First-principles data

compound & space group & system & method & calculated band gap [eV] \\
\hline
K4Cs2I5Br & No. 38 & +3.6% shear strain between [001] and [010] & HISS+SOC & 4.8 \\
cubic Cu5Lu & - & on the lattice of UCu5 & hybrid DFT (HSE06) & 0.0 \\
PdNiSr2Te4 & No. 12 & - & DFT (PBEsol) & 0.0 \\
Al2Ga2NSb3 & No. 8 & - & HSE12s & 0.0 \\
CaMgTi4O10 & Amm2 & +1% uniaxial strain along [001], other dimensions held & DFT (LDA) & 2.8 \\
ordered CuTe0.5S0.5 & No. 36 & - & HSEsol & 0.0 \\
ordered Ga0.125Al0.875P0.25As0.75 & No. 6 & - & hybrid DFT (HSE06) & 2.1 \\
C4H9NO2Se & No. 2 & -0.5% uniaxial strain along [010] & HSE06+D3(BJ) & 5.1 \\
NbHfLaO6 & No. 149 & - & hybrid DFT (HSE06) & 5.4 \\
Al2CuRh3 & No. 156 & - & mBEEF & 0.0 \\
WNbTi2C3 & No. 8 & - & DFT (r2SCAN) & 0.0 \\
gamma-MgH2 & Pbcn & -0.8% uniaxial strain along [010] & r2SCAN+D4 & 4.3 \\